## Zn4Ge5As6Te (F-43m)
r²SCAN results
energy above competing phases: 39 meV/atom
states at Fermi level: 0.01 per eV per atom

## Sc7N (P-3m1)
r²SCAN results
energy above competing phases: 12 meV/atom
states at Fermi level: 0.67 per eV per atom

## Hf3V2C2 (I4/mmm)
r²SCAN results
energy above competing phases: 72 meV/atom

## CoAu2Mo2Te5 (P2_1/m)
r2SCAN+rVV10 results
energy above competing phases: 136 meV/atom
cohesive energy: 3.79 eV/atom
states at Fermi level: 0.28 per eV per atom

## Mg3NiFe2Sc2Mo4O16 (P2/m)
r2SCAN+U results
energy above competing phases: 27 meV/atom

## Ti2VSiP5 (Pnma)
r2SCAN+rVV10 results
energy above competing phases: 47 meV/atom
states at Fermi level: 0.17 per eV per atom

## WCu3As4 (Cm)
r2SCAN+rVV10 results
energy above competing phases: 43 meV/atom
cohesive energy: 4.12 eV/atom
states at Fermi level: 0.32 per eV per atom

## TlCuFe2Se2S2 (I-4m2)
r²SCAN results
energy above competing phases: 32 meV/atom